InMg(110) (P4/mmm, #123), 14.0 Å thick | DFT-PBE | mean nearest-neighbour (NN) spacing: 3.189 Å | vertical distance between the film's topmost and bottommost nuclei: 11.89 Å | shortest interatomic contact: 3.173 Å
Al2GaSb3, (11-20) film, t_film ≈ 9 Å, surface ∥ parent {110}_cubic | DFT-PBEsol | electron affinity χ: 4.17 eV
MoW2Si6 (C2/m, #12) | DFT-PBE | lattice constant a: 8.513 Å | cell length b: 3.227 Å | lattice parameter c: 9.684 Å | crystal density: 8.528 g/cm³ | mean nearest-neighbour (NN) spacing: 2.612 Å | β (conventional cell): 112.3 deg
GeCSi6(010) (Cm, #8), 9.3 Å thick | PET-OMat-S (machine-learned potential) | E_surf: 1.24 J m⁻²
ordered Cd0.75Hg0.25SbS2Cl (Pm, #6) | DFT-PBE | crystal density: 4.777 g/cm³ | mean nearest-neighbour (NN) spacing: 2.553 Å | lattice constant a: 9.425 Å | cell length b: 3.994 Å | lattice parameter c: 13.14 Å | β (conventional cell): 90.68 deg
Co (cobalt) (Fm-3m, #225), (110) surface, 6.2 Å thick | DFT (LDA) | E_surf: 3.18 J m⁻² [experiment: Co (Fm-3m): mean surface energy = 1.95 J/m² (solid-vapour, near melting point)]
ordered InSb0.25P0.75 (P-43m, #215), Ge substitutional on P, site fraction 1/12 | DFT (r2SCAN) | lattice constant a: 6.080 Å | average distance from the dopant site to its 4 nearest neighbors: 2.619 Å | ΔV_atom/V_atom: 0.601 %
SnNa3(100) (I4/mmm, #139), 7.2 Å thick | DFT-PBEsol | work function Φ: 2.54 eV